Computed values

At the r2SCAN+rVV10 level, Ti3Si2N6 (space group R-3m) (partner: Au(111)) shows an interfacial adhesion work W_adh with Au(111) at the r²SCAN+rVV10 level of 0.63 J/m2, a Wad/W_coh with Au(111) (r²SCAN+rVV10) of 0.26 and an excess energy per unit area of the interface with gold (111) at the r²SCAN+rVV10 level of 0.80 J/m2.